| crystal | space group | case | theory | a [angstrom] | unit cell dimension b [angstrom] | cell parameter along the c axis [angstrom] | average distance from the dopant site to its 6 nearest neighbors [angstrom] | per-atom volume change ΔV/V_0 [%] |
|---|---|---|---|---|---|---|---|---|
| Mg3YCu8 | Cm | silver-on-copper substitution (site 1 of 4), 1 of 24 replaced | r²SCAN | 8.634 | 4.978 | 8.810 | 2.633 | 1.386 |